[LAK on r²SCAN geometries] InGaZnO₄ quenched into the amorphous state at 270 K ps⁻¹, O atom (bonded to 2 In and 1 Zn; 2.88 Å from the defect) at interstitial H (charge -1; as H on metal; nearest metals In at 1.8 Å, Zn at 2.1 Å, In at 2.8 Å, Ga at 3.1 Å and Zn at 3.3 Å) (remark: such values missed their lab check; a learned potential made the glass; usually not the lowest form at this charge; includes a lasting rearrangement of the glass): ¹⁷O C_Q = 4.48 MHz